Computed values

- uncovered (111) face of iridium, surface Ir atom (bonded to 9 Ir, and to B of the adsorbate; 0.1 Å above the adsorbate-free surface's top heavy atom) beside reacted BCl3 (split into BCl2 (on Ir) and Cl (on Ir)), coverage 0.98 per nm²: r2SCAN on r2SCAN+rVV10 geometries (remark: other products may be lower) ground-state Bader charge of Ir -0.27 e, net Bader charge of the core-ionized iridium atom, core-hole charge included -0.44 e